First-principles data

CoPd3Cu2 [P4/mmm] by r²SCAN -> number of 3d electrons per cobalt atom in filled states 7.6, occupied Co 3d band center relative to the Fermi level -2.73 eV, number of 4d electrons per palladium atom in filled states 9.4, occupied Pd 4d band center relative to the Fermi level -2.91 eV, number of 3d electrons per copper atom in filled states 9.8, occupied Cu 3d band center relative to the Fermi level -2.22 eV
C7H5BrO2 [C2/c] by r2SCAN+rVV10 -> number of 4p electrons per bromine atom in filled states 5.0, normalized first moment of the occupied Br 4p projected density of states about the VBM -2.06 eV